Simulation summary

We ran r²SCAN on Ba6PtAu2In (R3) and found that its zz component of the Pt electric-field-gradient tensor in its principal axis system is -0.38 ×10²¹ V/m² and its η of the EFG at Pt is 0.00.
We ran r2SCAN+rVV10 on PtSbTe4 (P2/m, no. 10) and found that its zz component of the Pt electric-field-gradient tensor in its principal axis system is -4.89 ×10²¹ V/m² and its η of the EFG at Pt is 0.78.
When AuCuHf4 (P4/mmm, no. 123) is calculated with r²SCAN, the zz component of the Au electric-field-gradient tensor in its principal axis system is -21.1 ×10²¹ V/m² and the η of the EFG at Au is 0.00.
We ran r²SCAN on IrSrTeO6 (P312, no. 149) and found that its zz component of the Ir electric-field-gradient tensor in its principal axis system is -30.8 ×10²¹ V/m² and its η of the EFG at Ir is 0.31.
We ran r²SCAN on IrLiGe (P4/nmm, no. 129) and found that its zz component of the Ir electric-field-gradient tensor in its principal axis system is 23.3 ×10²¹ V/m² and its η of the EFG at Ir is 0.00.
When OsCrTlO6 (P312, no. 149) is calculated with r²SCAN, the zz component of the Tl electric-field-gradient tensor in its principal axis system is -1.71 ×10²¹ V/m² and the η of the EFG at Tl is 0.43.
We ran r²SCAN on IrNi2MgC (P4/mmm, no. 123) and found that its zz component of the Ir electric-field-gradient tensor in its principal axis system is -23.0 ×10²¹ V/m², its η of the EFG at Ir is 0.00, its magnitude of CQ(Ir) is 453 MHz and its highest nuclear quadrupole resonance frequency of iridium is 226 MHz.
We ran r²SCAN on Au2Ba3 (R-3c, no. 167) and found that its zz component of the Au electric-field-gradient tensor in its principal axis system is 1.11 ×10²¹ V/m² and its η of the EFG at Au is 0.00.
We ran r²SCAN on AuCuPdMn (I-4m2, no. 119) and found that its zz component of the Au electric-field-gradient tensor in its principal axis system is 10.3 ×10²¹ V/m², its η of the EFG at Au is 0.00, its magnitude of CQ(Au) is 136 MHz and its highest nuclear quadrupole resonance frequency of gold is 68.2 MHz.
When PtMg8Ge2 (C2/m, no. 12) is calculated with r²SCAN, the zz component of the Pt electric-field-gradient tensor in its principal axis system is 10.8 ×10²¹ V/m², the η of the EFG at Pt is 1 and the η of the EFG at Ge is 0.17.
We ran r²SCAN on NbAuZnGa (Pmmm) and found that its zz component of the Au electric-field-gradient tensor in its principal axis system is 28.2 ×10²¹ V/m² and its η of the EFG at Au is 0.17.
We ran r²SCAN on SnIr2Ca2 (Immm, no. 71) and found that its zz component of the Ir electric-field-gradient tensor in its principal axis system is -20.7 ×10²¹ V/m² and its η of the EFG at Ir is 0.05.
We ran r²SCAN on AuPd2Mg3Sc3 (P-62m, no. 189) and found that its zz component of the Au electric-field-gradient tensor in its principal axis system is 10.7 ×10²¹ V/m², its η of the EFG at Au is 0.00, its magnitude of CQ(Au) is 141 MHz and its highest nuclear quadrupole resonance frequency of gold is 70.7 MHz.
We ran r²SCAN on Ga6PtCa2 (P-3m1, no. 164) and found that its zz component of the Pt electric-field-gradient tensor in its principal axis system is -8.77 ×10²¹ V/m² and its η of the EFG at Pt is 0.00.
When Sn4Cu2Pt (R-3m, no. 166) is calculated with r²SCAN, the zz component of the Pt electric-field-gradient tensor in its principal axis system is -10.3 ×10²¹ V/m² and the η of the EFG at Pt is 0.00.
We ran r²SCAN on GaSrBa (C2/m, no. 12) and found that its zz component of the Ba electric-field-gradient tensor in its principal axis system is 6.54 ×10²¹ V/m², its η of the EFG at Ba is 0.67, its magnitude of CQ(Ba) is 37.3 MHz, its highest nuclear quadrupole resonance frequency of barium is 20.0 MHz, its zz component of the Sr electric-field-gradient tensor in its principal axis system is -1.40 ×10²¹ V/m² and its η of the EFG at Sr is 0.51.
We ran r²SCAN on Pt3Cu2Au (Fddd) and found that its zz component of the Au electric-field-gradient tensor in its principal axis system is 7.83 ×10²¹ V/m² and its η of the EFG at Au is 0.93.
We ran r²SCAN on Pt4Pd4V (I4/mmm, no. 139) and found that its zz component of the Pt electric-field-gradient tensor in its principal axis system is -8.24 ×10²¹ V/m² and its η of the EFG at Pt is 0.16.
When La2RhIr (Amm2) is calculated with r²SCAN, the zz component of the Ir electric-field-gradient tensor in its principal axis system is 18.1 ×10²¹ V/m², the η of the EFG at Ir is 0.27, the magnitude of CQ(Ir) is 357 MHz and the highest nuclear quadrupole resonance frequency of iridium is 180 MHz.
When HgTlNaF6 (P4_2nm, no. 102) is calculated with r²SCAN, the zz component of the Hg electric-field-gradient tensor in its principal axis system is 11.7 ×10²¹ V/m², the η of the EFG at Hg is 0.04, the magnitude of CQ(Hg) is 110 MHz and the highest nuclear quadrupole resonance frequency of mercury is 54.8 MHz.
We ran r²SCAN on Au3Pt2Ba8 (C2/m, no. 12) and found that its zz component of the Pt electric-field-gradient tensor in its principal axis system is -4.52 ×10²¹ V/m² and its η of the EFG at Pt is 0.73.
When NiLa5 (Cm, no. 8) is calculated with r²SCAN, the zz component of the Ni electric-field-gradient tensor in its principal axis system is 4.65 ×10²¹ V/m², the η of the EFG at Ni is 0.26, the magnitude of CQ(Ni) is 18.2 MHz and the highest nuclear quadrupole resonance frequency of nickel is 9.22 MHz.
We ran r²SCAN on Ga3IrHf4 (Pmm2, no. 25) and found that its zz component of the Ir electric-field-gradient tensor in its principal axis system is -22.4 ×10²¹ V/m², its η of the EFG at Ir is 0.67, its magnitude of CQ(Ir) is 441 MHz and its highest nuclear quadrupole resonance frequency of iridium is 237 MHz.
When Zr3Pt2CuAl3 (P-62m) is calculated with r²SCAN, the zz component of the Cu electric-field-gradient tensor in its principal axis system is 0.17 ×10²¹ V/m², the magnitude of CQ(Cu) is 0.883 MHz, the highest nuclear quadrupole resonance frequency of copper is 0.441 MHz and the η of the EFG at Al is 0.09.
We ran r²SCAN on Zn4Au2Ag5 (C2/m, no. 12) and found that its zz component of the Au electric-field-gradient tensor in its principal axis system is -6.22 ×10²¹ V/m², its η of the EFG at Au is 0.30, its magnitude of CQ(Au) is 82.2 MHz and its highest nuclear quadrupole resonance frequency of gold is 41.7 MHz.
We ran r²SCAN on NaCd2OsO6 (P21/c) and found that its zz component of the Os electric-field-gradient tensor in its principal axis system is -13.6 ×10²¹ V/m², its η of the EFG at Os is 0.91, its magnitude of CQ(Os) is 283 MHz and its highest nuclear quadrupole resonance frequency of osmium is 160 MHz.
When SnBa8Ge2 (C2/m, no. 12) is calculated with r²SCAN, the zz component of the Sn electric-field-gradient tensor in its principal axis system is 6.62 ×10²¹ V/m², the η of the EFG at Sn is 0.03, the zz component of the Ge electric-field-gradient tensor in its principal axis system is 1.71 ×10²¹ V/m², the η of the EFG at Ge is 0.52, the magnitude of CQ(Ge) is 8.10 MHz and the highest nuclear quadrupole resonance frequency of germanium is 1.32 MHz.
We ran r²SCAN on Th2RuIr3Si4 (P-4m2) and found that its zz component of the Ru electric-field-gradient tensor in its principal axis system is 4.37 ×10²¹ V/m².
When PuLa2Ba3Te6 (C2/m, no. 12) is calculated with r2SCAN+rVV10, the zz component of the La electric-field-gradient tensor in its principal axis system is 0.75 ×10²¹ V/m², the η of the EFG at La is 0.71, the magnitude of CQ(La) is 3.75 MHz and the highest nuclear quadrupole resonance frequency of lanthanum is 0.761 MHz.
When IrPtCa2O6 (C2/m, no. 12) is calculated with r²SCAN, the zz component of the Ir electric-field-gradient tensor in its principal axis system is 19.4 ×10²¹ V/m² and the η of the EFG at Ir is 0.90.
When CuPt2Ba (R-3m, no. 166) is calculated with r²SCAN, the zz component of the Pt electric-field-gradient tensor in its principal axis system is 32.8 ×10²¹ V/m² and the η of the EFG at Pt is 0.00.
We ran r²SCAN on IrHf2 (Fd-3m, no. 227) and found that its zz component of the Ir electric-field-gradient tensor in its principal axis system is 27.8 ×10²¹ V/m², its η of the EFG at Ir is 0.00, its magnitude of CQ(Ir) is 549 MHz and its highest nuclear quadrupole resonance frequency of iridium is 274 MHz.